DFT results

r²SCAN run on Sb₂SiO₅ (P2₁/c, no. 14) finished: calculated band gap = 3.95 eV
r²SCAN run on NaSnN (P63mc) finished: hole mass in the heaviest direction = 3.15 mₑ, holes' distance to the next band at their edge = 0.92 eV, electrons' least distance to the next band, among the states near their edge = 1.37 eV, holes' least distance to the next band, among the states near their edge = 0.46 eV, mean electron mass within the layers in r2SCAN = 0.23 mₑ
r²SCAN run on FeTc₂P₄ (C2/m, no. 12) finished: density = 6.57 g/cm³, energy above competing phases = 36 meV/atom, cohesive energy = 4.91 eV/atom, states at Fermi level = 0.36 per eV per atom
anisotropic Eliashberg theory in PBEsol run on TcIrB4 (Pmm2) finished: superconducting temperature by anisotropic Eliashberg theory = 6.7 K
r2SCAN+rVV10 run on YOI (P4/nmm, no. 129) finished: formation energy = -3.05 eV/atom
r²SCAN run on W₂CuDyO₈ (P1̄, no. 2) finished: density = 7.79 g/cm³, energy above competing phases = 21 meV/atom
vdW-DF-cx run on HgRaTeS (Cmc2₁, no. 36) finished: formation energy = -1.05 eV/atom
r²SCAN run on ordered Ba₁.₅Ca₀.₅Pt (R3m, no. 160) finished: magnetic moment = 0.00 μB/atom
phonons alone in r2SCAN, at 300 K run on Hg₂K (Imma, no. 74) finished: mean free path of electrons at 300 K in r2SCAN = 3.7 nm
GGA-PBE run on HfKS₂ (P6₃/mmc, no. 194) finished: volume = 22.1 Å³/atom
r²SCAN run on BeCo₂Fe₂B₄ (Immm, no. 71) finished: calculated band gap = 0.00 eV
phonons alone in r2SCAN, at 300 K run on Ga₂Rh₂Sr (I4/mmm, no. 139) finished: mean free path of electrons at 300 K in r2SCAN = 17.2 nm
r²SCAN run on VOs8Al5B4 (P4/mmm) finished: volume = 12.0 Å³/atom
PBEsol, at 300 K with vibrations run on Bi₅TiCe₃ (P6₃/mcm, no. 193) finished: volume at 300 K with vibrations by PBEsol = 27.53 Å³ per atom
r2SCAN+rVV10 run on AgCs₂SbBr₆ double perovskite finished: density = 4.69 g/cm³, energy above competing phases = -4 meV/atom, cohesive energy = 2.88 eV/atom
Boltzmann equation in r2SCAN run on t-VLaO₄, temperature: 300, grain: 20 finished: mean lattice thermal conductivity at 300 K by the Boltzmann equation in r2SCAN = 8.10 W/(m K), lattice thermal conductivity in its worst direction at 300 K by the Boltzmann equation in r2SCAN = 7.16 W/(m K), ratio of the best direction's lattice thermal conductivity to the worst's at 300 K by the Boltzmann equation in r2SCAN = 1.39, mean width of the phonons, as a share of their frequency, at 300 K by the Boltzmann equation in r2SCAN = 1.8 %, share of the lattice thermal conductivity that is tunnelling between modes at 300 K by the Boltzmann equation in r2SCAN = 4 %, lattice thermal conductivity in r2SCAN at 300 K in grains of 20 nm = 3.4 W/(m K)